Formula; Space group; Case; Functional; Remark; Smallest-magnitude principal value of the ²⁷Al hyperfine tensor [MHz]; Principal ²⁷Al hyperfine coupling of second-largest magnitude [MHz]; Principal ²⁷Al hyperfine coupling of largest magnitude [MHz]
wurtzite aluminum nitride; P63mc, no. 186; hafnium–lithium complex (Hf_Al–Li_Al), charge 0, spin 1/2, about C1 symmetry, nucleus: Al with 4 N at 1.87 to 1.89 Å, 1.89 Å from the atom with the most spin, the higher in isotropic coupling's size of 2 such; HSE; the isotropic part lacks core polarization; -26.5; -29.7; -30.7